Simulation summary

HSE06 ΔSCF on r2SCAN geometries predicts that S on O's site next to Ti on Hf's site in monoclinic HfO2 (P21/c) (charge 0, on the O site with 4 Hf at 2.14 to 2.25 Å, atom: S with 1 Ti at 2.29 Å, 3 Hf at 2.48 to 2.49 Å and 6 O at 2.72 to 2.93 Å, part of the defect) (remark: such values missed their lab check, which had only other elements) has a S 2p core-level shift with respect to S_O in the 0 charge state of 0.36 eV.
G0W0@ωB97X-D3(BJ)//ωB97X-D3(BJ) gives gaseous HfF2Cl (name: chlorodifluorohafnium) (remark: not checked against measurements) a binding energy of the occupied level numbered 7 from the HOMO, degenerate sets counted once of 16.3 eV, a binding energy of the occupied level numbered 8 from the HOMO, degenerate sets counted once of 24.9 eV, a binding energy of the occupied level numbered 9 from the HOMO, degenerate sets counted once of 35.5 eV and a binding energy of the occupied level numbered 10 from the HOMO, degenerate sets counted once of 36.1 eV.